Simulation summary

crystal & case & theory & remark & average Na–O bond length over 4 bonds to the defect Na [Å] \\
\hline
B4 zinc(II) oxide & sodium replacing zinc paired with gallium replacing zinc (NaZn–GaZn), charge 0, C1 symmetry & HSE06 at r²SCAN's lattice & the defect has a further local mode, which wasn't calculated & 2.183 \\